Simulation summary

Q: What does HSE06 ΔSCF on r2SCAN+rVV10 geometries give for a surface N atom (bonded to 2 H and Si, and to Hf of the adsorbate; 0.1 Å above the adsorbate-free surface's top heavy atom) beside the adsorbed product of the step N-Hf(NH2)(NEtMe)2* + NH3 → N-Hf(NH2)2(NEtMe)* + HNEtMe (earlier: Hf(NEtMe)4 binds at N-H and loses NEtMe as HNEtMe, then NH3 replaces the grafted group's NEtMe with NH2, releasing HNEtMe) on (0001) surface of β-Si3N4 with NH2 and NH coverages of 6.0 and 6.0 nm⁻² (θ = 0.67 nm⁻²) (remark: its lab check passed, but had no case like this; the product may have lower forms)?
A: The core-level N 1s binding energy (from the vacuum level of the adsorbate-free surface, calibrated to one measured line) is 402.68 eV and the core-level N 1s binding-energy shift (relative to the substrate's own line) is 2.24 eV.